First-principles data

[HSE06] C_O point defect close to the interface of amorphous HfO2 on amorphous In2O3, 6.4 Å into the amorphous In2O3 from interface 1 (remark: one site in one model; one charge is only metastable; includes a wider rearrangement of the stack; an unsure charge correction; its depth differs with its charge; this method missed its lab check): thermodynamic transition level ε(+6/+5) relative to the valence band maximum of amorphous In2O3 = 5.41 eV, thermodynamic transition level ε(+6/+4) relative to the valence band maximum of amorphous In2O3 = 3.34 eV